## Cu (space group Fm-3m), solute Mg on the (100) surface, unreconstructed, with the step along [011], on the vicinal (9 -1 1) surface with terraces 11.4 Å wide, one Mg per 7.6 Å of step, with Mg attached to the step as an adatom
DFT (PBEsol) results
remark: converged only to about 0.04 eV
ΔΦ relative to the clean surface: -0.50 eV